First-principles data

Within r2SCAN+D3(BJ)-ATM+SOC, the neutral Rh vacancy (V_Rh) (site 1 of 3) in Rh9La2Sr in R-3m, #166 (pure-element reservoirs, 36-atom supercell) (remark: doubtful: it includes the strain energy of another functional's geometry) is found to have a formation energy of 1.74 eV.